Simulation summary

strontium palladium copper germanide (SrPdCuGe2) (I-4m2, No. 119), (100) slab, film thickness 4.3 Å; r2SCAN+SOC; workfunction 3.54 eV
ScSbTe (Pnma, No. 62), (010) slab, film thickness 4.0 Å; r²SCAN; workfunction 4.63 eV